| Crystal | Symmetry | System | Method | Remark | Result | measured |
|---|---|---|---|---|---|---|
| ZrTa2MoS8 | #25 | - | rVV10 | - | energy of formation -1.15 eV/atom | - |
| HfZr5C4 | C2/m | - | DFT-PBEsol | without LO-TO splitting | top optical phonon 611 cm-1 | - |
| chalcopyrite CuAlSe2 | I-42d | S substituting for Se, 1 in 16 | r²SCANh | - | calculated widest gap near the Fermi level 2.234 eV; calculated gap between filled and empty levels 2.234 eV | undoped CuAlSe2 (chalcopyrite, I-42d): band gap 2.7 eV (direct) |
| InSn | #59 | (001) facet, thickness t = 6.7 Å | DFT (LDA) | - | density of states within about 0.2 eV of the Fermi level 0.390 states/eV per atom | - |
| HfNb11 | #12 | neutral Hf antisite on the Nb site (site 2 of 5), 36-atom supercell | DFT-r2SCAN | - | density of states within about 0.4 eV of the Fermi level 1.338 states/eV per atom | - |
| PuIn | #123 | (110) facet, thickness t = 11.0 Å | DFT (LDA) | - | net moment 2.78 μB/atom | - |
| In3Al2N2P3 | #44 | (010) facet, thickness t = 3.8 Å | r²SCAN+rVV10 | - | surface energy 0.90 J/m2 | - |
| Cs2AgAuCl2Br4 | #139 | (100) facet, thickness t = 7.5 Å | HSEsol | - | ionization energy 7.08 eV | - |
| RhZnSb | F-43m | (110) surface, 12.8 Å film | PET-OMat-S (machine-learned potential) | - | surface energy 0.81 J/m2 | - |
| Pt3Cu4 | #146 | - | EAM (force field) | - | volume 12.5 Å³/atom | - |
| RhCo3 | #194 | (0001) facet, thickness t = 6.1 Å | DFT-PBEsol | - | work function 5.12 eV | - |
| Cs2RbInI4 | #10 | Te substitutional on I (next to 3 Cs, 1 In and 2 Rb), on 1 of 16 sublattice sites | DFT-HSE06 | - | calculated widest gap near the Fermi level 1.807 eV; calculated gap between filled and empty levels 1.225 eV; net spin moment of the cell 1 μB; largest spin moment on one atom 0.253 μB | - |
| Cd4HgSe2Te3 | #160 | (010) facet, thickness t = 4.5 Å | DFT-r2SCAN | - | ionization energy 5.65 eV | - |
| ScZnGaO4 | #160 | N substitutional on O (next to 3 Sc and 1 Zn), on 1 of 16 sublattice sites | B3LYP | - | calculated widest gap near the Fermi level 2.600 eV; calculated gap between filled and empty levels 0.000 eV; net spin moment of the cell 1 μB; largest spin moment on one atom 0.559 μB | - |
| CaInF6 | Fm-3m | (001) surface, 4.3 Å film | DFT-PBEsol | - | surface energy 0.31 J/m2 | - |
| TiMnFeAl | #216 | - | DFT-r2SCAN | doubtful | net moment 1.04 μB/atom | - |